Calculated properties

r²SCAN gives TaCuCa<sub>2</sub>O<sub>6</sub>(1 0 -1) (P2<sub>1</sub>/c) an E<sub>surf</sub> of 1.45 J m-2. r²SCAN gives Mo<sub>3</sub>V<sub>2</sub>N<sub>6</sub> (P6<sub>3</sub>/mcm) an average volume per atom of 10.1 Å3/atom. r²SCAN predicts that ZnPdP<sub>2</sub>(0 1 0) (Pca2<sub>1</sub>) has a work function Φ of 4.93 eV. r²SCAN gives BaMnAs (P4/nmm) a theoretical density of 4.92 g/cm³, an E<sub>hull</sub> (compound itself excluded from the hull) of 118 meV/atom, a cohesive energy E<sub>c</sub> of 3.58 eV/atom and a total density of states (TDOS) at E<sub>F</sub> of 0.30 per eV per atom. r²SCAN+DMFT at 600 K with a fixed double counting, paramagnetic gives Rh<sub>3</sub>FeSc<sub>4</sub> (Im-3m) (double counting: fixed, bands: r2scan, kelvin: 600) a DMFT spectral gap in the paramagnetic state of 0.0 eV, a ratio of the DMFT effective mass to the band mass of 1.12, a Sommerfeld parameter γ per f.u. in dynamical mean-field theory (DMFT) of 7.0 mJ/(mol K²), a largest persistent on-site moment along one axis in the paramagnetic DMFT solution of 0.20 μB and a largest single-axis instantaneous local moment from dynamical mean-field theory of 1.59 μB. r²SCAN+rVV10 gives AlMgCuTe<sub>3</sub> (P222<sub>1</sub>) a theoretical density of 4.75 g/cm³, an E<sub>hull</sub> (compound itself excluded from the hull) of 12 meV/atom and a cohesive energy E<sub>c</sub> of 3.46 eV/atom. r²SCAN predicts that Al<sub>4</sub>VTi (P4/nmm) has a ΔE<sub>f</sub> of -0.34 eV/atom. r²SCAN gives the (131) surface of Mn2Ir (Cmcm) a work function Φ of 4.73 eV. r²SCAN+U predicts that Fe2MoO6 (P21/c) has a ΔE<sub>f</sub> of -1.75 eV/atom. r²SCAN+rVV10 gives Cu<sub>2</sub>AgSbO<sub>4</sub> (C2/c) a theoretical density of 6.46 g/cm³, an E<sub>hull</sub> (compound itself excluded from the hull) of 139 meV/atom and a cohesive energy E<sub>c</sub> of 4.07 eV/atom. r²SCAN+rVV10 gives Ni3AgAs3 (Pm) a theoretical density of 8.26 g/cm³, an E<sub>hull</sub> (compound itself excluded from the hull) of 49 meV/atom, a cohesive energy E<sub>c</sub> of 4.09 eV/atom and a total density of states (TDOS) at E<sub>F</sub> of 0.44 per eV per atom. HSE predicts that CrAl<sub>2</sub>O<sub>5</sub> (Cmcm) has a ΔE<sub>f</sub> of -2.65 eV/atom. r²SCAN+U predicts that Mg<sub>6</sub>CuLiO<sub>8</sub> (Fm-3m) has a ΔE<sub>f</sub> of -2.60 eV/atom. r²SCAN predicts that Al<sub>4</sub>Ir<sub>2</sub>Mn (R-3m) has an E(lowest collinear) − E(spin spiral) of 0.0 meV per magnetic atom, a twist rate of the spin spiral of 0 ° per nm, a canting angle from collinear alignment of the spin spiral's closest spins that rotate relative to each other of 0.00 ° and a fractional lowering of the spin-twist energy by competing exchange of 20 %. r²SCAN gives Ca2Gd2O5 (C2/m) a ΔE<sub>f</sub> of -3.44 eV/atom. r²SCANh predicts that ordered MnGa<sub>0.5</sub>Al<sub>0.5</sub>As<sub>2</sub>O<sub>8</sub> (C2) has an average volume per atom of 14.6 Å3/atom. r²SCAN+U predicts that InGaV2O6 (P-1) has a ΔE<sub>f</sub> of -2.23 eV/atom. r²SCAN predicts that BaNa<sub>2</sub>SiO<sub>4</sub> (P2<sub>1</sub>3) has a calculated VBM–CBM gap of 4.88 eV. r²SCAN+rVV10 predicts that Sb<sub>2</sub>F<sub>5</sub> (C2/c) has a ΔE<sub>f</sub> of -2.29 eV/atom. r²SCAN gives Mn<sub>2</sub>WB<sub>4</sub>(1 1 4) (Immm) an E<sub>surf</sub> of 2.16 J m-2. r²SCAN predicts that MoBeCs<sub>2</sub>O<sub>4</sub> (I-4) has an average volume per atom of 17.0 Å3/atom. r²SCAN+rVV10 gives Ta<sub>2</sub>CoS<sub>6</sub> (Pm) a ΔE<sub>f</sub> of -0.93 eV/atom. r²SCAN+U gives SnMnCuLiO<sub>4</sub> (I-4) (remark: the magnetic order is undecided) a maximum local moment m<sub>max</sub> of 4.05 μB, a magnetisation μ<sub>0M</sub> of 0.57 T, an abs((N_↑ − N_↓)/(N_↑ + N_↓)) at E<sub>F</sub> of 100 % and an energy gain of the FM state over the most stable alternative spin configuration of 0.0 meV per magnetic atom. r²SCAN predicts that MoMn<sub>6</sub>O<sub>12</sub> (R-3) has a rigidity modulus of 85 GPa and a Young's modulus (Y) of 219 GPa.